Calculated properties

Compound; Symmetry; System; Theory; Remark; Result
reaction Ru(cymene)(chd)* → Ru(chd)* + cymene* on Ru(10-15); -; chd: 1,3-cyclohexadiene, cymene: p-cymene; harmonic transition-state theory on optB88-vdW//rev-vdW-DF2; "the same calculation in rev-vdW-DF2 missed its lab check on barriers; the barrier may be too low, as DFT didn't follow the whole path"; 300 °C reverse rate constant per site at unit coverages, log10(k/s⁻¹) 2.3
gaseous Y(EtCp)3; -; name: tris(ethylcyclopentadienyl)yttrium; binary-encounter-Bethe (BEB) theory on G0W0 levels//ωB97X-D3(BJ); not checked against measurements; "σ_ion (total, electron impact, 8 eV) 0.285 Å²; σ_ion (total, electron impact, 10 eV) 2.59 Å²; σ_ion (total, electron impact, 12 eV) 5.16 Å²; σ_ion (total, electron impact, 15 eV) 12.0 Å²; σ_ion (total, electron impact, 20 eV) 24.9 Å²; σ_ion (total, electron impact, 30 eV) 43.2 Å²"
amorphous indium zinc oxide with an atomic In:Zn ratio of 1:1; -; "Zn atom (bonded to 4 O; 2.69 Å from the defect) at an O vacancy (charge +2; the missing O was bonded to 2 In and 2 Zn; nearest metals In at 2.4 Å, In at 2.7 Å, Zn at 2.7 Å, Zn at 2.7 Å and Zn at 2.7 Å)"; DFT-r2SCAN; "not checked against measurements; a learned potential made the glass; without the cell's charged background, about 0.2 eV higher per unit of positive charge; with the core hole its sign may differ"; "Zn 1s binding energy shift in the initial-state approximation, relative to the Zn mean in the pristine film 0.34 eV; initial-state ΔBE(Zn 1s) vs. the same atom without the defect 0.24 eV"
aqueous-phase deprotonation reaction [Y(C₂H₃O₂)(H₂O)₆]²⁺ → [Y(C₂H₃O₂)(OH)(H₂O)₅]⁺ + H⁺; -; ligand, in any protonation state: acetate; ωB97M-V/C-PCM//B3LYP-D4 with no outer waters and a literature proton hydration energy; the same calculation in ωB97M-V/SMD missed its lab check; −log K_a at 25 °C 3.8
Pt(111) (clean surface); -; "N atom (bonded to 2 C and Si, and to Pt of the surface; one of 2 alike) of intact adsorbed SiMe2(NMe2)2, adsorbed at an areal density of 0.94/nm²"; PBEsol ΔSCF on r2SCAN+rVV10 geometries; not checked against measurements; E_B(N 1s) + Φ(adsorbate-free surface) − E_B(N 1s, N bonded to 2 C and Si in SiMe2(NMe2)2 gas) 1.48 eV
ordered Ga₀.₈₇₅Al₀.₁₂₅As; F4̄3m, cubic; Fe in an interstitial position, ordered alloy; DFT-r2SCAN; -; "closest iron–arsenic distance, charge state +2 2.46 angstrom; closest iron–gallium distance, charge state +1 2.53 angstrom; closest iron–gallium distance, charge state 0 2.46 angstrom"
single Si adatom on bare W-terminated WC(0001); -; -; r2SCAN+rVV10; -; "shortest distance to an W atom at the most stable adsorption site 2.44 angstrom; vertical distance above the outermost atom of the clean surface, at the minimum-energy site 1.92 angstrom; Bader charge in the most favourable adsorption site -0.27 e; abs(m_s) of the adatom from Hirshfeld partitioning, lowest-energy adsorption site 0.00 μ_B"
the gas-phase dissociative ionization e⁻ + Ti(CH2Ph)Cl3 → TiCl3 + CH2Ph⁺ + 2 e⁻; -; -; ωB97M-V//ωB97X-D3(BJ); not checked against measurements; thermodynamic threshold energy at 0 K 8.87 eV